Computed values

Calculations on a (110)-oriented SnNb₈ surface (I4/mmm) (slab thickness = 13.9 Å) with WC (remark: doubtful: it includes the strain energy of another functional's geometry) yield a surface energy of 2.7 J/m2.

With GGA-PBEsol, we obtain for the (100) surface of CaPdZn2Ge (Imm2) (8.3 Å film) a surface energy of 1.0 J/m2.

Calculations on a (100)-oriented ordered Sn₀.₅Ge₀.₅O₂ surface (Pmmm) (slab thickness = 7.6 Å) with MACE-MPA-0+D3(BJ) (machine-learned potential) yield a surface energy of 1.9 J/m2.

Calculations on the (010) surface of FeBi2HfO6 (P21/c) (9.0 Å film) with AM05 (remark: doubtful: it includes the strain energy of another functional's geometry) yield a surface energy of 0.8 J/m2.

Calculations on a (11-20)-oriented SnSi₈C surface (R3m) (slab thickness = 3.8 Å) with GGA-PBEsol yield a surface energy of 0.7 J/m2.

With r²SCAN, we obtain for a (100)-oriented CeS₂ surface (P4/nmm) (slab thickness = 12.0 Å) a surface energy of 0.3 J/m2.

Calculations on a (100)-oriented Cs₂GeI₄ surface (I4/mmm) (slab thickness = 8.7 Å) with HSEsol (remark: doubtful: it includes the strain energy of another functional's geometry) yield a surface energy of 0.1 J/m2.

With r²SCAN, we obtain for a (10-10)-oriented PtTe surface (P6₃/mmc) (slab thickness = 11.0 Å) a surface energy of 0.4 J/m2.

With PET-MAD-S 1.6 (machine-learned potential), we obtain for a (001)-oriented Mo₂Nb₂Zr surface (Cmcm) (slab thickness = 9.3 Å) a surface energy of 2.3 J/m2.

With GGA-PBEsol, we obtain for a (100)-oriented InPtRh₂ surface (I4/mmm) (slab thickness = 6.0 Å) a surface energy of 1.9 J/m2.

With r²SCAN, we obtain for a (001)-oriented KGeTe₃ surface (P-1) (slab thickness = 13.0 Å) a surface energy of 0.2 J/m2.

With LDA (VWN), we obtain for the (001) surface of SrCa2Te3 (Immm) (13.6 Å film) (remark: doubtful: it includes the strain energy of another functional's geometry) a surface energy of 0.8 J/m2.

Calculations on a (100)-oriented Al₂GaP₂Sb surface (I-4m2) (slab thickness = 10.0 Å) with r²SCAN+SOC yield a surface energy of 0.8 J/m2.

Calculations on a (100)-oriented Ta₂ZrN surface (P4/nmm) (slab thickness = 6.6 Å) with HSE (remark: doubtful: it includes the strain energy of another functional's geometry) yield a surface energy of 2.7 J/m2.

Calculations on a (110)-oriented TlHgKTe surface (F-43m) (slab thickness = 8.5 Å) with vdW-DF-cx (remark: doubtful: it includes the strain energy of another functional's geometry) yield a surface energy of 0.4 J/m2.

With MACE-MPA-0 (machine-learned potential), we obtain for a (0001)-oriented PdPt₃ surface (P6₃/mmc) (slab thickness = 9.3 Å) a surface energy of 1.4 J/m2.

With HISS, we obtain for the (010) surface of YbPtGe (Pnma) (8.7 Å film) (remark: doubtful: it includes the strain energy of another functional's geometry) a surface energy of 1.1 J/m2.

With r²SCAN, we obtain for the (101) surface of Rh4Pt5Zn (P4/mmm) (8.1 Å film) (remark: doubtful: it includes the strain energy of another functional's geometry) a surface energy of 2.2 J/m2.

With PET-MAD-S 1.6 (machine-learned potential), we obtain for a (100)-oriented SnZrHf surface (P4/nmm) (slab thickness = 4.1 Å) a surface energy of 1.7 J/m2.

With rev-vdW-DF2, we obtain for a (11-20)-oriented GaMg surface (P-6m2) (slab thickness = 9.5 Å) (remark: doubtful: it includes the strain energy of another functional's geometry) a surface energy of 0.8 J/m2.

Calculations on a (100)-oriented Rb₄OBr₂ surface (I4/mmm) (slab thickness = 8.1 Å) with SevenNet-0 (machine-learned potential) yield a surface energy of 0.1 J/m2.

Calculations on the (100) surface of HfNi2Si2 (P4/nmm) (5.5 Å film) with DFT-LDA (remark: doubtful: it includes the strain energy of another functional's geometry) yield a surface energy of 2.4 J/m2.

Calculations on a (001)-oriented PbY₂Te₄ surface (C2/m) (slab thickness = 13.6 Å) with GGA-PBEsol yield a surface energy of 0.6 J/m2.

With PET-OMat-S (machine-learned potential), we obtain for the (110) surface of MoRu2 (C2/m) (5.2 Å film) a surface energy of 2.8 J/m2.